Within r2SCAN+rVV10, Ca<sub>3</sub>N<sub>3</sub>Th (Pm-3m, cubic) is found to have a surface energy of the lowest termination of the easiest face of 0.81 J/m² and a work function of the lowest termination of the easiest face of 2.83 eV. Within r2SCAN+rVV10, InSb<sub>4</sub>Te<sub>7</sub> (P-3m1, trigonal) is found to have a surface energy of the lowest termination of the easiest face of 0.15 J/m² and a work function of the lowest termination of the easiest face of 4.66 eV. CsY4Th3As6Te2 (R-3m) was studied in r2SCAN meta-GGA, where its surface energy of the lowest termination of the easiest face equals 0.38 J/m². BaHf<sub>2</sub>LaN<sub>4</sub> (P4/nmm, tetragonal) was studied in r2SCAN meta-GGA, where its surface energy of the lowest termination of the easiest face equals 0.41 J/m². Within r2SCAN+rVV10, Bi<sub>3</sub>OSr<sub>6</sub> (Cmc2<sub>1</sub>, orthorhombic) is found to have a surface energy of the lowest termination of the easiest face of 0.54 J/m² and a work function of the lowest termination of the easiest face of 2.74 eV. HfLaN<sub>2</sub> (R-3m, rhombohedral) was studied in r2SCAN meta-GGA, where its surface energy of the lowest termination of the easiest face equals 1.11 J/m². ditungsten trinitride (Cm, monoclinic) was studied in r2SCAN meta-GGA, where its surface energy of the lowest termination of the easiest face equals 2.54 J/m² and its work function of the lowest termination of the easiest face equals 4.83 eV. Within r2SCAN meta-GGA, C<sub>4</sub>Hf<sub>18</sub>N<sub>17</sub>Sr (C2/m, monoclinic) is found to have a surface energy of the lowest termination of the easiest face of 0.74 J/m². YHfN2 (R-3m) was studied in r2SCAN meta-GGA, where its surface energy of the lowest termination of the easiest face equals 1.43 J/m² and its work function of the lowest termination of the easiest face equals 1.64 eV. As<sub>4</sub>BaTa<sub>26</sub>W<sub>20</sub> (P4/mmm, tetragonal) was studied in r2SCAN+rVV10, where its surface energy of the lowest termination of the easiest face equals 0.84 J/m². Hf7Al3B20 (P6/mmm) was studied in r2SCAN meta-GGA, where its surface energy of the lowest termination of the easiest face equals 1.27 J/m². BaCo<sub>4</sub>Ge<sub>2</sub>Mn<sub>2</sub> (P4/mmm, tetragonal) was studied in r2SCAN meta-GGA, where its surface energy of the lowest termination of the easiest face equals 0.26 J/m² and its work function of the lowest termination of the easiest face equals 1.29 eV. BaN<sub>6</sub>PaW<sub>2</sub> (Cmcm, orthorhombic) was studied in r2SCAN+rVV10, where its surface energy of the lowest termination of the easiest face equals 0.93 J/m² and its work function of the lowest termination of the easiest face equals 1.43 eV. S<sub>16</sub>V<sub>9</sub> (C2/m, monoclinic) was studied in r2SCAN meta-GGA, where its surface energy of the lowest termination of the easiest face equals 0.11 J/m². Within r2SCAN meta-GGA, Sr2Nb4O7 (I4/mmm) is found to have a surface energy of the lowest termination of the easiest face of 0.94 J/m². Ac6AsS5 (P4/mmm) was studied in r2SCAN meta-GGA, where its surface energy of the lowest termination of the easiest face equals 0.60 J/m² and its work function of the lowest termination of the easiest face equals 1.60 eV.